Calculated properties

1. the aqueous cleavage of the Si-N bond of SiF3-N(SiH3)2 (a cluster model of silicon nitride) by HF2⁻, 3 further explicit waters, etchant at 1 mol/L, associative path: DLPNO-CCSD(T)/CBS//B3LYP-D4 plus ωB97M-V/SMD solvation (remark: this method missed its lab check; ωB97M-V's Si-N barriers are far below those from measured etch rates) free energy of activation ΔG_act (25 °C, max. rise from reactants or any prior minimum) 32.6 kJ mol⁻¹, decadic logarithm of the Eyring–Polanyi rate per bond in s⁻¹ at 25 °C with etchant at 1 mol dm⁻³ 7.1
2. acidic Si–O hydrolysis (cluster: Si(OSiH3)(CH3)2-OSiH3, model for: low-k SiCOH, etchant: aq. H3O⁺), associative attack at 1 molar etchant, with 3 more water molecules included explicitly: ωB97M-V/SMD//B3LYP-D4 (remark: this method missed its lab check; probably too high, as the hydronium must stay beside the bond) free energy of activation ΔG_act (25 °C, max. rise from reactants or any prior minimum) 87.3 kJ mol⁻¹, decadic logarithm of the Eyring–Polanyi rate per bond in s⁻¹ at 25 °C with etchant at 1 mol dm⁻³ -2.5, log_10 of the second-order transition-state theory rate constant per bond in M⁻¹ s⁻¹ (25 °C, dilute limit) -2.5
3. splitting of the Si–Si bond of the Si model cluster Si(SiH3)F2-SiH3 by HF acting with HCl under aqueous conditions, associative reaction path, 1 M etchant as a preformed complex, 3 added explicit waters: DLPNO-CCSD(T)/CBS//B3LYP-D4 plus ωB97M-V/SMD solvation (remark: this method missed its lab check) free energy of activation ΔG_act (25 °C, max. rise from reactants or any prior minimum) 112.8 kJ mol⁻¹, log₁₀(k_TST/s⁻¹) per bond (25 °C, [preassociated etchant] = 1 M) -7.0
4. oxidation of the Ge–H bond in the Ge cluster model Ge(GeH3)3-H by H2O2 in aqueous solution, oxidation in a single elementary step, 1 molar etchant, 3 more waters included explicitly: LC-ωPBE-D3(BJ)/SMD//B3LYP-D4 (remark: this method missed its lab check; B3LYP-D4 and ωB97M-V disagree, so the saddle may be misplaced; ωB97M-V's barriers for Ge and SiGe are far above those from measured etch rates) free energy of activation ΔG_act (25 °C, max. rise from reactants or any prior minimum) 173.3 kJ mol⁻¹, decadic logarithm of the Eyring–Polanyi rate per bond in s⁻¹ at 25 °C with etchant at 1 mol dm⁻³ -17.6